Calculated properties

ordered W₀.₅Mo₀.₅Al₅ (space group P312) by PET-OMat-S (machine-learned potential) -> Hill shear modulus 100.8 GPa, Young's modulus (Voigt–Reuss–Hill average) 244.8 GPa, stiffness matrix element C11 258.3 GPa, stiffness matrix element C12 73.98 GPa, stiffness matrix element C13 81.65 GPa, stiffness matrix element C33 296.6 GPa
CdCl2-type cadmium dibromide, sheet, 2-layer by LDA -> computed lowest direct band-gap energy E_dir 2.940 eV; vs expt.: bulk CdBr2 (R-3m): band gap 4.5 eV
ordered Ge₁.₅Sn₁.₅N₄ (space group Pm) by MACE-MPA-0 (machine-learned potential) -> volume per atom 15 Å³ per atom
SiSeS (space group Ima2) by RPBE+D3 (remark: doubtful: it includes the strain energy of another functional's geometry) -> ΔE_mix vs. Ibam SiSe₂ and Ibam SiS₂ 4.401 meV/atom
MnP-type molybdenum monoarsenide by PBE -> volume per atom 16 Å³ per atom
perovskite potassium trifluoromagnesate (space group Pm3̄m), neutral potassium vacancy (V_K), vs. pure elements, 40 atoms/cell by AM05 (remark: doubtful: it includes the strain energy of another functional's geometry) -> defect formation enthalpy ΔHf 6.7 eV
germanium-I(001) slab, 10.0-Å-thick slab passivated with hydrogen by PBEsol -> computed lowest direct band-gap energy E_dir 1.091 eV
InGa₂Al₃Sb₆ (space group C2) by PBE+D3 -> electron effective mass 0.03 m_e
Ti2N2O (space group Cmc21) by MACE-MPA-0 (machine-learned potential) -> Hill shear modulus 25.73 GPa, Young's modulus (Voigt–Reuss–Hill average) 68.77 GPa, polycrystalline Poisson's ratio ν (Hill average) 0.337, polycrystalline P-wave velocity 6.158 km s⁻¹, polycrystalline transverse sound velocity 3.057 km s⁻¹, θD^el 398.3 K
WCrSi₄(100) slab (space group C2/m), slab thickness = 15.3 Å by r²SCAN (remark: doubtful) -> vacuum work function 4.4 eV
MnP-type IrSi (space group Pnma), (001) surface, 12.6 Å film by PBEsol -> average nearest-neighbor distance 2.394 Å, geometric slab thickness excluding atomic radii 11.49 Å, minimum interatomic distance 2.371 Å
TiZn, (110) film, about 9 Å thick, with Pd for the outermost Zn by PBE -> vacuum work function 4.2 eV
ZrPtS₂Se₂ (space group Pm) by rev-vdW-DF2 (remark: doubtful) -> electron effective mass 0.36 m_e
CdZn₂Se₃(101̄0) slab (space group P6₃mc), slab thickness = 10.6 Å by HSE06@PBE -> computed lowest direct band-gap energy E_dir 2.246 eV
strontium digermanide (SrGe₂), (11-20) film, around 8 angstroms thick, outermost strontium swapped out for calcium by PBEsol -> N(E) within ~0.2 eV of EF 0.387 states/eV per atom
ordered GaSe₀.₅S₀.₅ (space group P6̄m2) by PBE+D3(BJ) -> formation energy from the elements -0.6 eV per atom